First-principles data

BaErB2O6 in R-3 by r²SCAN (remark: doubtful: the gap is so narrow that the bands may be inverted) => hole mass (harmonic mean over directions) 1.621 m_e
RhPd in P4/mmm, on the lattice of RhNi by r²SCAN => resistivity times mean free path, ρλ (in the basal plane) 3.671 10⁻¹⁶ Ω m², resistivity times mean free path, ρλ (along c) 3.440 10⁻¹⁶ Ω m²
Fr₂LuAgI₆ in Fm3̄m by r2SCAN+SOC => energy of formation -1.53 eV per atom
TiSnO₄ in Cmmm by r²SCAN => volume 11.3 Å³ per atom